Computed values

We ran DFT (PBE) on a neutral Ta vacancy defect (site 1 of 2) in NaLiTa₂O₆ in R3, rhombohedral (supercell size: 40 atoms) and found that its average outward breathing displacement of the defect's nearest neighbours is 0.218 Å and its max. displacement of host atoms is 0.594 Å.
We ran HSE06@PBE on a neutral Cd self-interstitial in Cd₂SSe in P3m1, trigonal (supercell size: 36 atoms) and found that its calculated largest energy gap near the Fermi level is 0.947 eV and its calculated highest occupied to lowest unoccupied eigenvalue gap is 0.407 eV.